Simulation summary

| Crystal | Case | Theory | Remark | Result |
|---|---|---|---|---|
| amorphous SiO2 surface at a coverage of 4.1 OH per nm² | surface O atom (bonded to Si, and to Sb of the adsorbate; accepting an H bond from O; 0.7 Å below the adsorbate-free surface's top heavy atom; one of 2 alike) beside the adsorbed product of the step O-H* + O-Sb(NMe2)2* → (O)2Sb(NMe2)* + HNMe2 (earlier: Sb(NMe2)3 binds at O-H and loses NMe2 as HNMe2), adsorbate coverage of 0.69 per nm² | HSE06 ΔSCF on r2SCAN+rVV10 geometries | its lab check passed, but had no case like this; one small patch, and a learned potential made the glass; the surface is metastable, as it has a lower form; the product may have lower forms; less sure, as electrons probably drifted into a level that the hole pulls down | O 1s core ionization energy (relative to the vacuum level of the surface with no adsorbate, calibrated using one experimental peak) 536.87 eV; O 1s binding energy shift relative to the substrate peak -1.30 eV |
| amorphous Al2O3 surface at a coverage of 7.2 OH per nm² | surface O atom (bonded to H and Al, and to Hf of the adsorbate; donating an H bond to O; 0.6 Å below the adsorbate-free surface's top heavy atom) beside intact adsorbed Hf(MeCp)2Me(OMe), adsorbate coverage of 0.45 per nm² | r2SCAN ΔSCF on r2SCAN+rVV10 geometries | its lab check passed, but had no case like this; one small patch, and a learned potential made the glass; the surface is metastable, as it has a lower form; a bond of the surface opens | O 1s core ionization energy (relative to the vacuum level of the surface with no adsorbate, calibrated using one experimental peak) 536.41 eV; O 1s binding energy shift relative to the substrate peak 0.38 eV; initial-state component of the O 1s binding energy shift with respect to the substrate line 0.12 eV; final-state contribution to the O 1s core-level shift relative to the substrate peak 0.26 eV |
| monoclinic HfO2(-111) hydroxylated to 2.3 bridged and 2.3 terminal OH groups/nm² | O atom (bonded to C, and to Hf of the surface; O-C 1.27 Å, O-surface Hf 2.26 Å) of intact adsorbed Co(CO)3(NO), adsorbate coverage of 0.76 per nm² | PBEsol ΔSCF on r2SCAN+rVV10 geometries | its lab check passed, but had no case like this; a bond of the surface opens | O 1s core ionization energy (relative to the vacuum level of the surface with no adsorbate, calibrated using one experimental peak) 536.62 eV; O 1s binding energy shift relative to the substrate peak 1.27 eV |
| amorphous InGaZnO4 surface at a coverage of 6.9 OH per nm² | O atom (in C8H20N2OTa; bonded to H and Ta, and to Ga of the surface) of the adsorbed product of the step O-Ta(NtBu)(NEt2)2* + H2O → O-Ta(NtBu)(NEt2)(OH)* + HNEt2 (earlier: Ta(NtBu)(NEt2)3 binds at O-H and loses NEt2 as HNEt2), adsorbate coverage of 0.86 per nm² | HSE06 ΔSCF on r2SCAN+rVV10 geometries | its lab check passed, but had no case like this; one small patch, and a learned potential made the glass; the surface is metastable, as it has a lower form; the product may have lower forms | O 1s core ionization energy (relative to the vacuum level of the surface with no adsorbate, calibrated using one experimental peak) 536.88 eV; O 1s binding energy shift relative to the substrate peak 2.34 eV |
| W(001)/orthorhombic Hf0.5Zr0.5O2/W(001) stack | O atom (bonded to 2 W at 2.05 to 2.18 Å and 2 Hf at 2.14 to 2.21 Å; 3.9 Å from the defect's centre; 1.6 Å into the orthorhombic Hf0.5Zr0.5O2 from the electrode's outer plane that the polarization points towards) at F on O's site (2.1 Å into the orthorhombic Hf0.5Zr0.5O2 from the electrode's outer plane that the polarization points towards) in a stack | PBEsol ΔSCF on r2SCAN geometries | atoms' shifts narrowly missed their lab check; one small model of the interface; the oxide's binding energies are probably too high | O 1s CEBE (zero at E_F, scale calibrated to one measured line) 531.41 eV |
| GaAs(110), with one OH on each top Ga and one H on each top As | surface O atom (bonded to Ga, and to W of the adsorbate; 0.1 Å below the adsorbate-free surface's top heavy atom) beside the adsorbed product of the step O-H* + WF6 → O-WF5* + HF, coverage 0.74 per nm² | HSE06 ΔSCF on r2SCAN+rVV10 geometries | its lab check passed, but had no case like this; the surface is metastable, as it has a lower form; the product may have lower forms; less sure, as electrons probably drifted into a level that the hole pulls down | O 1s core ionization energy (relative to the vacuum level of the surface with no adsorbate, calibrated using one experimental peak) 536.58 eV |
| bare hexagonal La2O3(0001) surface | surface O atom (bonded to O and 4 La; 2.2 Å below the adsorbate-free surface's top heavy atom) beside reacted ClF3 (split into ClF (on La) and 2 × F (on La)), adsorbate coverage of 0.83 per nm² | PBEsol ΔSCF on r2SCAN+rVV10 geometries | its lab check passed, but had no case like this; other products may be lower; a little less sure, as it converged slowly | O 1s core ionization energy (relative to the vacuum level of the surface with no adsorbate, calibrated using one experimental peak) 536.34 eV |
| pristine bixbyite-type In2O3(111) | surface O atom (bonded to H and 3 In; 0.1 Å above the adsorbate-free surface's top heavy atom) beside reacted HBr (split into Br (on In) and H (on O)), adsorbate coverage of 0.56 per nm² | HSE06 ΔSCF on r2SCAN+rVV10 geometries | its lab check passed, but had no case like this; other products may be lower | O 1s core ionization energy (relative to the vacuum level of the surface with no adsorbate, calibrated using one experimental peak) 536.98 eV; O 1s binding energy shift relative to the substrate peak 2.08 eV |